crystal & symmetry & functional & result \\
\hline
Li7Ba6Cu3MgGe4Si2S24 & P1 & DFT-r2SCAN & crystal density 3.38 g/cc; signed distance to the hull of all other phases (positive above) 29 meV atom⁻¹; cohesive energy per atom 4.17 eV/atom \\
Na18PtV5Cl36 & P-1 & DFT-HSE06 & crystal density 2.13 g/cc; signed distance to the hull of all other phases (positive above) 6 meV atom⁻¹ \\